Computed values

PET-OMAD-S (machine-learned potential) predicts that Na$_3$PSe$_4$ (P-42$_1$c) (remark: without LO-TO splitting) has a highest zone-center phonon frequency of 427 cm⁻¹.